amorphous InGaZnO4 of low density (4.75 g/cm³), O atom (bonded to 1 In, 1 Ga and 1 Zn; 3.99 Å from the defect) at an O vacancy (charge +2; the missing O was bonded to 1 In and 2 Ga; nearest metals In at 2.5 Å, Ga at 2.6 Å, Ga at 2.8 Å, Zn at 3.3 Å and Zn at 3.3 Å) by HSE06 on r2SCAN geometries (remark: such values missed their lab check; a learned potential made the glass) => ¹⁷O NMR quadrupolar coupling parameter C_Q 5.35 MHz
RuAl (space group Pm-3m), Cu on Ru's site, rich limits set by the pure elements or spontaneous vacancies, ignoring other compounds by PBEsol on r2SCAN geometries (remark: not checked against measurements) => solution energy of Cu under Ru-rich conditions, relative to bulk Cu 0.23 eV, solution energy of Cu under Al-rich conditions, relative to bulk Cu -1.02 eV
SiHCH₃(ads) → SiCH₃(ads) + H(ads) on Si-terminated tetragonal MoSi₂(112) by RPBE//rev-vdW-DF2 (remark: not checked against measurements; the surface itself rearranges) => ΔE_rxn (species adsorbed separately) -0.31 eV
non-crystalline Al₂O₃ with 7.2 surface OH groups per square nanometer, reaction [C5H7O2]* + Mo(cht)(CO)3 → [C5H7O2]Mo(cht)(CO)2* + CO (Mo(cht)(CO)3 = tricarbonyl(cycloheptatriene)molybdenum) at a full inhibitor layer of acetylacetone (enol) (bound by Hacac + OH* → C5H7O2* + H2O; 3.6 per nm²), less one molecule per cell,, 1.11 nm² slab cell, gas phase at 10 Pa by transition-state theory on HSE06-D3(BJ)//r2SCAN+rVV10 (remark: not checked against measurements; a lower path may exist; from a constrained structure, not a true saddle; one patch of a glass that a learned potential made; the slab has a lower form; the top may be a constrained point on the way into the layer; with estimated vibrations) => log10 of the rate constant from the adsorbed state in s⁻¹ at 250 °C -15.4
the gas-phase oxidative addition Ru(Me-amd)2(CO) + NH3 → RuH(Me-amd)2(NH2)(CO), Me-amd: N,N'-dimethylacetamidinate by PW6B95-D3(BJ)//ωB97X-D3(BJ) (remark: the same calculation in ωB97M-V missed its lab check on transition metals' reaction enthalpies; a species has a lower, rearranged form) => heat of reaction ΔH at 298 K 72.0 kJ mol⁻¹
[Cu(C₂HO₄)(H₂O)₅]+ in water, octahedral, doublet, ligand bound by 1 carboxyl O, protonated at carboxyl O; ligand, in any protonation state: oxalate by B3LYP-D4/C-PCM with no outer waters => Cu–O(carboxyl) bond length 1.983 Å, min. Cu–water bond length 2.023 Å, longest Cu–O(H2O) bond 2.346 Å
aqueous cleavage of the Si-O bond of Si(CH2CH2CF3)(OH)2-OSiH3 (a cluster model of a low-k film or a silane's monolayer) by F⁻, 3 extra explicit H2O, [etchant] = 1 M, associative pathway by ωB97M-V/SMD//B3LYP-D4 (remark: this method missed its lab check; the change with temperature is unreliable) => ΔG‡(80 °C, largest rise from reactants or any earlier minimum) 77.1 kJ mol⁻¹, log10 of the per-bond transition state theory rate in s⁻¹ at 80 °C in 1 M etchant 1.5
neutral Ca atom interacting with a neutral Fe atom in vacuum, most stable electronic state found within the spin-unrestricted approach by scalar-relativistic LDA (remark: unlike r2SCAN's) => N_α − N_β at R = 1.4 Å 0.00, N_α − N_β at R = 2.2 Å 2
a-In–Ga–Zn–O with cation ratio In:Ga:Zn = 4:1:1, O atom (bonded to 3 In; 3.09 Å from the defect) at an O vacancy holding two H (charge 0; as two H on metals; the missing O was bonded to 3 In and 1 Zn; nearest metals In at 2.1 Å, In at 2.1 Å, In at 2.1 Å, In at 3.3 Å and In at 3.8 Å) by r2SCAN (remark: not checked against measurements; a learned potential made the glass; includes a lasting rearrangement of the glass; with the core hole its sign may differ) => initial-state O 1s core-level binding energy shift relative to the O average in the defect-free film -0.91 eV, O 1s binding energy shift in the initial-state approximation, relative to the same atom without the defect -0.13 eV
adsorbed layer of atomic phosphorus on NiSi(010) (Ni/Si-terminated, cell axes b < a < c), surface cell area 1.16 nm² by optB88-vdW//rev-vdW-DF2 (remark: not checked against measurements) => integral formation energy per adsorbate at 0.9 nm⁻², PH₃(g)/H₂(g) references -1.38 eV, integral formation energy per adsorbate at 3.5 nm⁻², PH₃(g)/H₂(g) references -1.38 eV, integral formation energy per adsorbate at 5.2 nm⁻², PH₃(g)/H₂(g) references -1.15 eV, integral formation energy per adsorbate at 6.9 nm⁻², PH₃(g)/H₂(g) references -0.99 eV, integral formation energy per adsorbate at 10.4 nm⁻², PH₃(g)/H₂(g) references -0.76 eV, integral formation energy per adsorbate at 13.9 nm⁻², PH₃(g)/H₂(g) references -0.61 eV
C (carbon) (space group #227), substitutional Ge impurity by r2SCAN with HSE06 band edges => only stable charge state q 0.00 e
the gas-phase dissociative ionization e⁻ + ZrF3(NH2) → ZrF2(NH2)⁺ + F + 2 e⁻ by ωB97M-V//ωB97X-D3(BJ) (remark: not checked against measurements) => thermochemical threshold E_th(0 K) 13.72 eV